First-principles data

Within HSE06@PBE, Zr3GeO8 (space group No. 121) is found to have a calculated lowest direct band-gap energy E_dir of 6.151 eV. tetragonal bismuth(III) oxyiodide (space group No. 129) was studied in GW (G₀W₀@PBE), where its calculated lowest direct band-gap energy E_dir equals 2.676 eV. Experimentally, it has a smallest direct gap of 1.94 eV (298 K, optical absorption). Ga3In4As7 (space group No. 160) (-1% biaxial strain in the (0001) plane) was studied in r2SCAN (remark: doubtful: the gap is so narrow that the bands may be crossed or inverted), where its calculated lowest direct band-gap energy E_dir equals 0.122 eV. Within GLLB-SC, GeSi3O8 (space group No. 5) is found to have a calculated lowest direct band-gap energy E_dir of 8.074 eV.